dissociative electron attachment to gas-phase C₂F₃Cl forming CF₂⁻ and CFCl, parent molecule: chlorotrifluoroethylene by PBE0-D3(BJ)//ωB97X-D3(BJ) (remark: not checked against measurements) => 0 K thermochemical limit for the reaction 3.53 eV
LaNi₂In (space group Pmma), r2SCAN-relaxed structure, b < a < c by r²SCAN + Boltzmann transport with a constant mean free path (remark: this method missed its lab check; the bands' parts of the mean Hall coefficient nearly cancel, so unequal scattering could change even its sign) => apparent carrier concentration from the magnitude of the mean Hall coefficient at 295 K 12.8 ×10²² cm⁻³, Hall mobility at 295 K divided by the mean free path in nm 0.278 cm²/(V s)